PBEsol run on hafnium molybdenum titanium nitride (HfMoTiN3) (P3m1) finished: energy of formation = -1.4 eV per atom